Simulation summary

Crystal, System, Functional, Remark, Result
anatase TiO2 co-doped with 2 Al substituting for Ti and 2 interstitial Li per 8 formula units, "lowest in energy of the arrangements tried, relaxed to σ_ij = 0, P-4m2 space group, indexed on the ideal anatase cell with a ≤ b", r2SCAN+rVV10, not checked against measurements, a-axis lattice constant 3.783 Å; b lattice parameter 3.783 Å; unit-cell dimension c 9.324 Å; volume per formula unit 33.36 Å³
polar orthorhombic (Pca21) Hf0.5Zr0.5O2 with Ba on 6.25% of the cation sites and compensating vacancies on 3.12% of the O sites, "(111) film at +2% biaxial strain, one quasi-random Hf15Zr15Ba2O62 cell", r²SCAN, not checked against measurements; the polar phase is strongly distorted, a-axis lattice constant 5.309 Å; unit-cell parameter b 5.102 Å; cell length c 5.174 Å
rs-GaN with 12.5% Hf and 4.17% charge-compensating vacancies on the cation sites, "fully relaxed, single Ga40Hf6N48 SQS", DFT-LDA, not checked against measurements, a-axis lattice constant 4.243 Å
"La-doped wurtzite AlN with La on 8.33% of cation sites, filling adjacent (0001) planes one after another", "Al44La4N48 supercell, cell shape and volume relaxed to zero stress", r²SCAN, not checked against measurements, a-axis lattice constant 3.174 Å; cell length c 5.111 Å